First-principles data

formula  symmetry  system  method  CBM depth below vacuum [eV]
CdInSbTe  R3m  (01-18) surface, ending in CdInSbTe over CdInSbTe, from the bulk band edges  r2SCAN+rVV10  4.42
Sr2InTaO6  C2/m  (31-1) surface, ending in O over O and O, from the bulk band edges  HSE06  1.74